First-principles data

In3AsS3 (Cm, #8), [001] axis strained uniaxially by +1.5% / r2SCAN+D4 / theoretical E_gap: 0.68 eV